First-principles data

With vdW-DF, we obtain for Na replacing Ca (NaCa) (next to 1 Ca, 12 Mg and 3 Sr) in ordered Sr0.25Ca0.75Mg2 (space group P3m1) (1-in-9 replacement) a substitution energy E_sub of 0.54 eV. Calculations on the (010) surface of AuCuSn2 (space group Imm2) (5.3 Å film) with PW91 yield an electronic density of states near the Fermi level (within about 0.2 eV) of 0.623 states/eV per atom. Calculations on Sb replacing Te (SbTe) in Mo2SSe2Te (space group P3m1) (1-in-4 replacement) with MACE-MPA-0+D3(BJ) (machine-learned potential) yield a substitution energy E_sub of 0.50 eV. With GGA-PBE, we obtain for a neutral O monovacancy (VO) (site 3 of 3) in ordered Zr0.25Ti0.75O2 (space group C222) (36 atoms per supercell) (remark: doubtful: the moment doesn't fit the electron count, so bands are partly filled on this k-mesh) a total magnetization of the cell of 1.472 μB and a largest atomic spin magnetic moment of 0.169 μB. With GGA-PBEsol, we obtain for a (010)-oriented ordered Zr0.5Ti0.5Si surface (space group Pmn21) (film 20.1 angstroms in thickness) an electronic density of states near the Fermi level (within about 0.2 eV) of 0.477 states/eV per atom. With GGA-PBE, we obtain for neutral H in an interstitial position (H_i) in Si (space group I41/amd) (biaxially strained by +1% in the (001) plane, cell of 32 atoms) a largest displacement of a host atom of 0.435 Å. With GGA-PBEsol, we obtain for a (11-20)-oriented 6R-CaSi2 surface (film 5.8 angstroms in thickness) a mean distance to the closest neighbouring atom of 2.546 Å, a film thickness t from the outermost nuclear positions of 4.279 Å and a min. internuclear distance of 2.338 Å. Calculations on neutral Mn on the Bi site (MnBi) in a sheet of Bi2MnTe4 (28 atoms per supercell) with GGA-PBEsol (remark: doubtful) yield a work function φ of 4.66 eV.